DFT results

Os [P6_3/mmc, no. 194], substitutional gold (Au_{Os}) | DFT-r2SCAN (remark: not checked against measurements) | solution energy (against bulk Au) 2.23 eV